Computed values

r2SCAN+U gives K2MnV4O12 (P21/c) a heat of formation of -2.40 eV per atom.
r2SCAN predicts that Hf2ZrRh3 (P4/mmm) has a bulk resistivity times mean free path along the axis where the product is largest of 17.0 ×10⁻¹⁶ Ω m².
r2SCAN+rVV10 gives Hg3Ga2I2 (P2/m) a mean Bader charge on mercury atoms of -0.07 e, a mean Bader charge on gallium atoms of 0.56 e and a mean Bader charge on iodine atoms of -0.46 e.
r2SCAN+U gives NiMn7(PO4)12 (P1) a heat of formation of -2.00 eV per atom.